Computed values

Q: What does PET-MAD-S 1.6 (machine-learned potential) give for rhombohedral Ga7P2As3Sb2 (R3m)?
A: The formation enthalpy is -0.36 eV/atom.

Q: What does DFT (LDA) give for trigonal TiGe2O6 (P-31m)?
A: The formation enthalpy is -2.45 eV/atom.

Task: estimate the SevenNet-l3i5 (machine-learned potential) result for rhombohedral SrCaCuGa (R3m).
Answer: formation enthalpy -0.26 eV/atom

Task: estimate the DFT-PBEsol result for rhombohedral strontium nitride bromide (R3m).
Answer: formation enthalpy -1.42 eV/atom

Q: What does optPBE-vdW give for rhombohedral PbCd5Te6 (R3)?
A: The formation enthalpy is -0.38 eV/atom.

Task: estimate the rev-vdW-DF2 result for monoclinic ordered YTa0.5Nb0.5Se4 (C2) (remark: doubtful: it includes the strain energy of another functional's geometry).
Answer: formation enthalpy -1.11 eV/atom

Task: estimate the BEEF-vdW result for rhombohedral MgGa2TiO6 (R3).
Answer: formation enthalpy -2.40 eV/atom

Q: What does SG4 give for hexagonal Ta4ZnC2S (P-6m2)?
A: The formation enthalpy is -0.62 eV/atom.